Computed values

Task: estimate the SCAN result for K2SCl4Br2 [I4/mmm].
Answer: hole effective mass (harmonic mean over directions) 1.476 m_0